Crystal & Case & Method & Remark & Distance from the attacked P to the double bond's O [Å] & Distance from the attacked P to the molecule's attacking H [Å] & Distance from the molecule's attacking H to the transferred H [Å] & Distance from the double bond's O to the transferred H [Å] \\
\hline
P-doped amorphous SiO2 (PSG) with eight Si atoms for every P atom (simulation cell Si₃₂P₄O₇₄) & reaction P=O + H2 → P(H)-OH of one molecule with one P=O bond, at one 1.46 Å bond picked for a low transition state, with the attacked P bonded to 4 O, and the double bond's O to 1 P, at the transition state & r²SCAN+rVV10 & the glass is a bond-switching model; other bonds change too; the highest of 2 saddles & 1.58 & 1.82 & 1.85 & 0.97 \\